When YTiO3 (space group Pm-3m) is calculated with PBEsol+U, the electronic density of states near the Fermi level (within about 0.2 eV) is 0.393 states/eV per atom.
We ran SCAN on SiHfCN (space group Cm) (remark: doubtful: it includes the strain energy of another functional's geometry) and found that its enthalpy of formation is -0.59 eV/atom.
We ran GFN1-xTB (tight binding) on WMoSe4 (space group P-6m2) (under biaxial strain of +1% in the (0001) plane) (remark: doubtful: it relaxed to a cell whose proportions differ from the given one's by over 8%) and found that its V/N is 19.7 Å^3/atom.
We ran r2SCAN on Hf5NbN6 (space group P-3m1) (under biaxial strain of +0.5% in the (0001) plane) and found that its electronic density of states near the Fermi level (within about 0.4 eV) is 0.307 states/eV per atom, its elastic strain energy is 0.804 meV atom⁻¹ and its avg. in-plane stress (+ = tension) is 2.502 GPa.